Task: estimate the DFT-PBEsol result for a (110)-oriented slab of LaCN2F (approximately 13 Å thick, indexed in the ordered unit cell, with Cl on the outermost F sites).
Answer: theoretical energy band gap 2.8 eV

Task: estimate the DFT-HSE06 result for a (11-20)-oriented Lu2O2Se surface (P-3m1, #164) (3.7 Å thick film).
Answer: theoretical energy band gap 3.1 eV

Q: What does DFT-HSE06 give for Rb2CaZn2Se4 (C2/m, #12)?
A: The theoretical energy band gap is 2.8 eV.

Task: estimate the r²SCAN+D3(BJ)-ATM+SOC result for the (11-20) surface of Ba3AlN3 (P63/m) (8.0 Å film).
Answer: theoretical energy band gap 0.0 eV